Computed values

formula & system & method & remark & bromine binding energy referenced to the free atom (Fermi energy at the In0.5Ga0.5As valence-band maximum, positive if favourable) [eV] & binding energy with respect to free atomic bromine for a mid-gap Fermi level in In0.5Ga0.5As (positive means favourable) [eV] & binding energy relative to an isolated Br atom with the Fermi level at the conduction band minimum of In0.5Ga0.5As (positive = bound) [eV] \\
\hline
As dangling bond (backed by one As, one Ga and one In) with added Br near the interface of Al2O3 on As-terminated In0.5Ga0.5As(001) & 0.9 Å inside the In0.5Ga0.5As from interface 1, where its top As-terminated (001) surface meets Al2O3 & r²SCAN & one site in one model; the site was built around H, so may be tight; a lower structure may be missing; the passivant also bonds to other atoms; not checked against measurements & 2.09 & 2.00 & 1.90 \\